Simulation summary

Pt$_5$S$_2$Se$_8$ [C2/m], nanosheet, 1-layer slab; PBE+D3(BJ); E$_f$ -0.24 eV/atom
AgAuAs2O6 [C2/c]; PBE+D3 (remark: doubtful: it includes the strain energy of another functional's geometry); E$_f$ -0.72 eV/atom
cubic perovskite cesium tin iodide; PET-OMat-S (machine-learned potential); E$_f$ -1.08 eV/atom
AgAu$_4$CuSn$_6$ [R3]; DFT-r2SCAN; E$_f$ -0.07 eV/atom
TiGe$_2$O$_6$ [C222]; DFT-r2SCAN; E$_f$ -2.23 eV/atom
TaSi2C3 [P3m1]; DFT (LDA) (remark: doubtful: it includes the strain energy of another functional's geometry); E$_f$ -0.01 eV/atom
TiTaSi$_4$ [Amm2]; DFT-PBE; E$_f$ -0.42 eV/atom
fluorite-type cobalt disilicide [Fm$\bar{3}$m]; DFT-PBE (remark: doubtful: it includes the strain energy of another functional's geometry); E$_f$ -0.37 eV/atom; vs measured: formation enthalpy = -102.9 kJ/mol